DFT results

According to DFT-r2SCAN, TaNbRu3Co3 [#99] has a phonon-limited resistivity at 300 K of 25.8 μΩ cm. At the DFT-r2SCAN level, YZr3 [#194] shows a phonon-limited resistivity at 300 K of 49.7 μΩ cm. At the DFT-r2SCAN level, MoPt [#187] (on the lattice of MoRu) shows a phonon-limited resistivity at 300 K of 9.2 μΩ cm. According to DFT-PBEsol, WV3Si3Ge [#6] has a phonon-limited resistivity at 300 K of 21.9 μΩ cm. According to DFT-PBEsol, NbNiGe [P4/nmm] has a phonon-limited resistivity at 300 K of 30.9 μΩ cm. At the DFT-PBEsol level, BaCu2InS4 [#121] (remark: doubtful) shows a phonon-limited resistivity at 300 K of 160.9 μΩ cm. According to DFT-PBEsol, CaPt3B [#99] has a phonon-limited resistivity at 300 K of 23.1 μΩ cm. At the DFT-r2SCAN level, Y2TeSe [#99] shows a phonon-limited resistivity at 300 K of 71.6 μΩ cm. According to DFT-PBEsol, SrRuIrSi2 [#119] has a phonon-limited resistivity at 300 K of 18.9 μΩ cm. According to DFT-PBEsol, MoPt2Cu [P4/mmm] (remark: doubtful) has a phonon-limited resistivity at 300 K of 10.0 μΩ cm. According to DFT-r2SCAN, WPtNi [I4mm] has a phonon-limited resistivity at 300 K of 16.4 μΩ cm. At the DFT-r2SCAN level, MgY4Zn2Al [#166] shows a phonon-limited resistivity at 300 K of 48.2 μΩ cm. At the DFT-r2SCAN level, TiV2Ir [#131] shows a phonon-limited resistivity at 300 K of 29.2 μΩ cm. According to DFT-r2SCAN, Co3NiSi8 [#221] (+3% biaxial strain in the (110) plane) has a phonon-limited resistivity at 300 K of 11.0 μΩ cm. At the DFT-PBEsol level, Sc2Ag3 [#139] shows a phonon-limited resistivity at 300 K of 22.8 μΩ cm. At the DFT-r2SCAN level, TaNb3CN [Imm2] (remark: doubtful) shows a phonon-limited resistivity at 300 K of 149.3 μΩ cm. At the DFT-PBEsol level, PtCd [#129] shows a phonon-limited resistivity at 300 K of 8.0 μΩ cm. At the DFT-r2SCAN level, ZrPdSi2 [#166] shows a phonon-limited resistivity at 300 K of 23.1 μΩ cm. At the DFT-PBEsol level, SrCa4Mg [P4/mmm] shows a phonon-limited resistivity at 300 K of 22.7 μΩ cm. According to DFT-r2SCAN, AlY4Ga3 [P4/mmm] has a phonon-limited resistivity at 300 K of 23.4 μΩ cm. According to DFT-r2SCAN, GaAl2N2P [#156] (-2.25% uniaxial strain along [11-20], other dimensions held) (remark: doubtful) has a phonon-limited resistivity at 300 K of 35.3 μΩ cm. According to DFT-PBEsol, Ti6AgSn [#187] (remark: doubtful) has a phonon-limited resistivity at 300 K of 128.4 μΩ cm. At the DFT-r2SCAN level, PdAuCu [I4mm] shows a phonon-limited resistivity at 300 K of 2.2 μΩ cm. At the DFT-r2SCAN level, Sc4AsS4 [#87] shows a phonon-limited resistivity at 300 K of 36.8 μΩ cm.